Relaxed structures from a DFT study of these cases, among others:
- the reaction HBr(g) → HBr(surface, split or whole) on initially bare Ge(100), with buckled dimers (p(2×2)), after adsorbing 0.8 HBr per nm²
- the removal of one surface atom as GeBr(g) on initially bare Ge(100), with buckled dimers (p(2×2)), after adsorbing 0.8 HBr per nm²
- the removal of one surface atom as Ge(g) on bare Ge(100), with buckled dimers (p(2×2))
- the reaction HBr(g) → HBr(surface, split or whole) on initially bare Ge(100), with buckled dimers (p(2×2)), after adsorbing 1.6 HBr per nm²
- the removal of one surface atom as GeBr(g) on initially bare Ge(100), with buckled dimers (p(2×2)), after adsorbing 1.6 HBr per nm²
- the removal of one surface atom as GeBr2(g) on initially bare Ge(100), with buckled dimers (p(2×2)), after adsorbing 1.6 HBr per nm²
- the reaction HBr(g) → HBr(surface, split or whole) on initially bare Ge(100), with buckled dimers (p(2×2)), after adsorbing 3.1 HBr per nm²
- the removal of one surface atom as GeBr(g) on initially bare Ge(100), with buckled dimers (p(2×2)), after adsorbing 3.1 HBr per nm²

They can include metastable forms and reference structures, such as a clean host or a free molecule. Learned potentials proposed many of the starting structures, and made any amorphous part.

The surface at one coverage (BrGe56H17), relaxed in r2SCAN+rVV10 with the first 32 atoms held:
74
Lattice="11.3135 0 0 0 11.3135 0 0 0 29" pbc="T T F"
H 3.683 0.842 2.007
H 9.322 0.855 2
H 4.815 1.974 2.007
H 10.459 1.992 2
H 0.855 3.665 2
H 6.498 3.683 2.007
H 1.992 4.802 2
H 7.63 4.815 2.007
H 3.665 6.511 2
H 9.34 6.498 2.007
H 4.802 7.649 2
H 10.472 7.63 2.007
H 0.842 9.34 2.007
H 6.511 9.322 2
H 1.974 10.472 2.007
H 7.649 10.459 2
Ge 2.828 0 2.938
Ge 8.485 0 2.938
Ge 0 2.828 2.938
Ge 5.657 2.828 2.938
Ge 2.828 5.657 2.938
Ge 8.485 5.657 2.938
Ge 0 8.485 2.938
Ge 5.657 8.485 2.938
Ge 1.414 1.414 4.353
Ge 7.071 1.414 4.353
Ge 4.243 4.243 4.353
Ge 9.899 4.243 4.353
Ge 1.414 7.071 4.353
Ge 7.071 7.071 4.353
Ge 4.243 9.899 4.353
Ge 9.899 9.899 4.353
Ge 11.277 0.036 5.76
Ge 2.821 2.837 5.766
Ge 8.498 2.812 5.756
Ge 0.033 5.623 5.759
Ge 5.62 5.693 5.76
Ge 2.844 8.473 5.756
Ge 8.468 8.503 5.761
Ge 5.698 11.272 5.764
Ge 4.266 1.392 7.095
Ge 7.058 4.255 7.078
Ge 9.912 7.059 7.081
Ge 1.402 9.913 7.078
Ge 9.876 1.426 7.257
Ge 1.426 4.23 7.256
Ge 4.231 7.095 7.257
Ge 7.086 9.884 7.275
Ge 8.456 5.677 8.448
Ge 11.295 8.515 8.449
Ge 5.66 2.836 8.48
Ge 2.822 11.312 8.479
Ge 8.494 0.001 8.733
Ge 0.007 2.817 8.706
Ge 2.84 5.65 8.706
Ge 5.655 8.476 8.733
Ge 9.843 4.323 10.004
Ge 7.056 6.909 10.042
Ge 1.333 7.124 10.006
Ge 10.062 9.914 10.043
Ge 1.378 1.265 10.073
Ge 6.913 1.372 10.076
Ge 4.392 4.278 10.073
Ge 4.282 10.056 10.074
Ge 3.523 2.133 10.851
Ge 7.706 3.531 10.879
Ge 2.124 9.262 10.879
Ge 8.96 8.01 11.147
Ge 10.728 6.24 11.26
Ge 5.213 0.441 11.69
Ge 6.068 5.269 11.69
Ge 0.388 10.902 11.69
H 11.102 5.866 12.701
Br 8.409 8.561 13.364

The surface at one coverage (Br2Ge56H18), relaxed in r2SCAN+rVV10 with the first 32 atoms held:
76
Lattice="11.3135 0 0 0 11.3135 0 0 0 29" pbc="T T F"
H 3.683 0.842 2.007
H 9.322 0.855 2
H 4.815 1.974 2.007
H 10.459 1.992 2
H 0.855 3.665 2
H 6.498 3.683 2.007
H 1.992 4.802 2
H 7.63 4.815 2.007
H 3.665 6.511 2
H 9.34 6.498 2.007
H 4.802 7.649 2
H 10.472 7.63 2.007
H 0.842 9.34 2.007
H 6.511 9.322 2
H 1.974 10.472 2.007
H 7.649 10.459 2
Ge 2.828 0 2.938
Ge 8.485 0 2.938
Ge 0 2.828 2.938
Ge 5.657 2.828 2.938
Ge 2.828 5.657 2.938
Ge 8.485 5.657 2.938
Ge 0 8.485 2.938
Ge 5.657 8.485 2.938
Ge 1.414 1.414 4.353
Ge 7.071 1.414 4.353
Ge 4.243 4.243 4.353
Ge 9.899 4.243 4.353
Ge 1.414 7.071 4.353
Ge 7.071 7.071 4.353
Ge 4.243 9.899 4.353
Ge 9.899 9.899 4.353
Ge 5.619 0.037 5.765
Ge 2.849 2.81 5.761
Ge 8.468 2.845 5.758
Ge 5.693 5.62 5.762
Ge 11.282 5.687 5.76
Ge 2.821 8.495 5.759
Ge 8.491 8.473 5.763
Ge 0.03 11.287 5.756
Ge 9.905 1.404 7.081
Ge 1.406 4.249 7.079
Ge 4.258 7.056 7.091
Ge 7.053 9.915 7.094
Ge 1.433 9.897 7.242
Ge 4.241 1.436 7.275
Ge 7.075 4.221 7.264
Ge 9.879 7.074 7.252
Ge 0 2.829 8.442
Ge 8.456 0.025 8.459
Ge 2.852 5.632 8.456
Ge 5.654 8.485 8.494
Ge 8.472 5.662 8.718
Ge 11.308 8.499 8.68
Ge 2.834 11.302 8.717
Ge 5.67 2.825 8.755
Ge 1.319 1.467 9.991
Ge 9.95 4.147 9.992
Ge 4.263 4.41 10.05
Ge 1.479 7.022 9.995
Ge 9.844 9.987 10.01
Ge 7.094 1.267 10.067
Ge 6.909 7.023 10.091
Ge 4.404 9.953 10.094
Ge 3.614 7.79 10.888
Ge 7.715 9.182 10.883
Ge 2.361 3.341 11.183
Ge 0.547 5.099 11.205
Ge 10.759 0.561 11.285
Ge 8.972 2.3 11.266
Ge 5.237 6.04 11.709
Ge 6.088 10.933 11.693
H 11.153 0.14 12.707
H 8.65 2.697 12.713
Br 2.867 2.733 13.379
Br 11.28 5.703 13.384

The surface at one coverage (Br4Ge56H20), relaxed in r2SCAN+rVV10 with the first 32 atoms held:
80
Lattice="11.3135 0 0 0 11.3135 0 0 0 29" pbc="T T F"
H 3.683 0.842 2.007
H 9.322 0.855 2
H 4.815 1.974 2.007
H 10.459 1.992 2
H 0.855 3.665 2
H 6.498 3.683 2.007
H 1.992 4.802 2
H 7.63 4.815 2.007
H 3.665 6.511 2
H 9.34 6.498 2.007
H 4.802 7.649 2
H 10.472 7.63 2.007
H 0.842 9.34 2.007
H 6.511 9.322 2
H 1.974 10.472 2.007
H 7.649 10.459 2
Ge 2.828 0 2.938
Ge 8.485 0 2.938
Ge 0 2.828 2.938
Ge 5.657 2.828 2.938
Ge 2.828 5.657 2.938
Ge 8.485 5.657 2.938
Ge 0 8.485 2.938
Ge 5.657 8.485 2.938
Ge 1.414 1.414 4.353
Ge 7.071 1.414 4.353
Ge 4.243 4.243 4.353
Ge 9.899 4.243 4.353
Ge 1.414 7.071 4.353
Ge 7.071 7.071 4.353
Ge 4.243 9.899 4.353
Ge 9.899 9.899 4.353
Ge 11.293 0.021 5.76
Ge 8.508 2.806 5.755
Ge 2.805 2.851 5.755
Ge 0.02 5.637 5.76
Ge 5.636 5.677 5.76
Ge 2.851 8.463 5.755
Ge 8.462 8.508 5.755
Ge 5.677 11.293 5.76
Ge 4.24 1.418 7.081
Ge 7.074 4.241 7.082
Ge 9.897 7.074 7.081
Ge 1.417 9.898 7.082
Ge 9.898 1.416 7.25
Ge 1.416 4.242 7.25
Ge 4.242 7.073 7.25
Ge 7.073 9.899 7.25
Ge 2.828 0.002 8.444
Ge 5.657 2.83 8.445
Ge 8.485 5.658 8.445
Ge 0 8.487 8.445
Ge 8.485 0.001 8.705
Ge 0 2.83 8.705
Ge 2.828 5.658 8.705
Ge 5.657 8.486 8.705
Ge 1.473 1.323 9.998
Ge 6.979 1.475 9.997
Ge 4.335 4.185 9.998
Ge 9.841 4.337 9.997
Ge 7.13 6.98 9.998
Ge 1.322 7.132 9.997
Ge 9.992 9.842 9.998
Ge 4.184 9.994 9.997
Ge 3.37 2.289 11.21
Ge 7.944 3.372 11.21
Ge 9.027 7.945 11.211
Ge 2.287 9.029 11.21
Ge 5.141 0.518 11.292
Ge 6.172 5.143 11.293
Ge 10.798 6.175 11.292
Ge 0.516 10.8 11.293
H 5.499 0.16 12.737
H 5.815 5.5 12.738
H 11.156 5.817 12.737
H 0.158 11.157 12.738
Br 8.568 2.75 13.368
Br 2.75 2.908 13.371
Br 2.911 8.407 13.368
Br 8.407 8.565 13.371

The surface at one coverage (Br6Ge56H22), relaxed in r2SCAN+rVV10 with the first 32 atoms held:
84
Lattice="11.3135 0 0 0 11.3135 0 0 0 29" pbc="T T F"
H 3.683 0.842 2.007
H 9.322 0.855 2
H 4.815 1.974 2.007
H 10.459 1.992 2
H 0.855 3.665 2
H 6.498 3.683 2.007
H 1.992 4.802 2
H 7.63 4.815 2.007
H 3.665 6.511 2
H 9.34 6.498 2.007
H 4.802 7.649 2
H 10.472 7.63 2.007
H 0.842 9.34 2.007
H 6.511 9.322 2
H 1.974 10.472 2.007
H 7.649 10.459 2
Ge 2.828 0 2.938
Ge 8.485 0 2.938
Ge 0 2.828 2.938
Ge 5.657 2.828 2.938
Ge 2.828 5.657 2.938
Ge 8.485 5.657 2.938
Ge 0 8.485 2.938
Ge 5.657 8.485 2.938
Ge 1.414 1.414 4.353
Ge 7.071 1.414 4.353
Ge 4.243 4.243 4.353
Ge 9.899 4.243 4.353
Ge 1.414 7.071 4.353
Ge 7.071 7.071 4.353
Ge 4.243 9.899 4.353
Ge 9.899 9.899 4.353
Ge 11.311 0.015 5.763
Ge 2.808 2.836 5.762
Ge 8.484 2.82 5.758
Ge 0.011 5.655 5.762
Ge 5.645 5.659 5.762
Ge 2.848 8.478 5.762
Ge 8.486 8.494 5.758
Ge 5.659 11.298 5.763
Ge 4.208 1.387 7.137
Ge 7.045 4.22 7.145
Ge 9.925 7.093 7.145
Ge 1.448 9.926 7.137
Ge 9.889 1.418 7.197
Ge 1.408 4.245 7.212
Ge 4.248 7.068 7.211
Ge 7.081 9.895 7.197
Ge 5.612 2.778 8.529
Ge 8.485 5.657 8.49
Ge 0.045 8.536 8.529
Ge 2.828 0 8.605
Ge 8.485 0 8.629
Ge 11.293 2.833 8.634
Ge 2.828 5.657 8.648
Ge 5.677 8.48 8.634
Ge 1.38 1.377 10.018
Ge 7.021 1.421 9.993
Ge 4.286 4.199 10.02
Ge 9.846 4.298 10.017
Ge 7.124 7.016 10.017
Ge 1.37 7.115 10.02
Ge 4.276 9.937 10.018
Ge 9.949 9.893 9.993
Ge 7.958 3.315 11.244
Ge 9.012 7.998 11.244
Ge 2.545 3.079 11.313
Ge 6.189 5.12 11.271
Ge 10.781 6.193 11.271
Ge 3.113 8.233 11.312
Ge 11.23 0.053 11.431
Ge 5.745 11.256 11.43
H 1.505 4.192 11.527
H 4.154 7.12 11.523
H 10.253 1.013 12.11
H 6.725 10.292 12.098
H 4.952 0.717 12.474
H 0.715 10.586 12.465
Br 3.028 2.416 13.481
Br 8.365 2.733 13.455
Br 5.685 5.625 13.474
Br 11.285 5.689 13.474
Br 8.605 8.579 13.455
Br 2.635 8.892 13.483

A gas (BrGeH), relaxed in r2SCAN+rVV10:
3
BrGeH
Ge 0.323 -0.46 -0.722
H 1.289 0.235 0.334
Br -1.612 0.225 0.388

The surface at one coverage (Br8Ge56H24), relaxed in r2SCAN+rVV10 with the first 32 atoms held:
88
Lattice="11.3135 0 0 0 11.3135 0 0 0 29" pbc="T T F"
H 3.683 0.842 2.007
H 9.322 0.855 2
H 4.815 1.974 2.007
H 10.459 1.992 2
H 0.855 3.665 2
H 6.498 3.683 2.007
H 1.992 4.802 2
H 7.63 4.815 2.007
H 3.665 6.511 2
H 9.34 6.498 2.007
H 4.802 7.649 2
H 10.472 7.63 2.007
H 0.842 9.34 2.007
H 6.511 9.322 2
H 1.974 10.472 2.007
H 7.649 10.459 2
Ge 2.828 0 2.938
Ge 8.485 0 2.938
Ge 0 2.828 2.938
Ge 5.657 2.828 2.938
Ge 2.828 5.657 2.938
Ge 8.485 5.657 2.938
Ge 0 8.485 2.938
Ge 5.657 8.485 2.938
Ge 1.414 1.414 4.353
Ge 7.071 1.414 4.353
Ge 4.243 4.243 4.353
Ge 9.899 4.243 4.353
Ge 1.414 7.071 4.353
Ge 7.071 7.071 4.353
Ge 4.243 9.899 4.353
Ge 9.899 9.899 4.353
Ge 5.655 0.006 5.753
Ge 11.292 0.022 5.76
Ge 2.826 2.832 5.76
Ge 8.511 2.796 5.767
Ge 5.635 5.679 5.76
Ge 11.312 5.662 5.753
Ge 2.854 8.453 5.767
Ge 8.483 8.489 5.76
Ge 7.067 4.238 7.087
Ge 1.411 9.895 7.087
Ge 4.247 1.416 7.156
Ge 1.408 4.253 7.17
Ge 9.904 7.073 7.156
Ge 7.065 9.91 7.17
Ge 9.905 1.405 7.267
Ge 4.248 7.061 7.267
Ge 5.663 2.88 8.52
Ge 8.457 5.626 8.496
Ge 0.006 8.537 8.52
Ge 2.8 11.283 8.496
Ge 0.055 2.854 8.651
Ge 2.795 5.609 8.666
Ge 5.712 8.511 8.651
Ge 8.452 11.265 8.666
Ge 1.527 1.414 9.977
Ge 7.001 1.446 9.977
Ge 4.209 4.137 10.034
Ge 9.901 4.319 9.98
Ge 1.345 7.103 9.977
Ge 7.184 7.07 9.977
Ge 9.866 9.794 10.034
Ge 4.245 9.976 9.979
H 0.63 0.545 10.848
H 6.287 6.201 10.848
H 5.072 5.015 10.928
H 10.728 10.672 10.928
Ge 5.111 0.569 11.258
Ge 8.457 2.88 11.322
Ge 10.768 6.226 11.258
Ge 2.801 8.537 11.322
Ge 3.308 2.312 11.358
Ge 8.964 7.968 11.358
Br 9.774 1.536 12.691
Br 4.118 7.194 12.691
Br 7.178 4.143 12.809
Br 1.522 9.801 12.808
Br 0.149 5.653 13.401
Br 5.806 11.31 13.401
Ge 2.627 2.458 13.687
Ge 8.284 8.114 13.687
H 1.157 2.834 13.794
H 6.815 8.494 13.794
H 2.947 1.135 14.369
H 8.602 6.791 14.368
Br 3.84 4.081 14.793
Br 9.5 9.735 14.794

A gas (BrGeH2, net moment 1 μB), relaxed in r2SCAN+rVV10:
4
BrGeH2
Ge 0.239 0.024 -0.453
H 1.287 -0.802 0.308
H 0.306 1.513 -0.077
Br -1.832 -0.735 0.222
